Computed values

Compound	Symmetry	System	Functional	Distance from the Ti atom to its nearest neighbour, S (charge +3) [Å]	Distance from the Ti atom to its nearest neighbour, S (charge +2) [Å]	Distance from the Ti atom to its nearest neighbour, S (charge 0) [Å]	Distance from the Ti atom to its nearest neighbour, S (charge -1) [Å]
Ge4Se3S	P-1	interstitial Ti, an ordered alloy	DD-RSH-CAM	2.36	2.40	2.45	2.29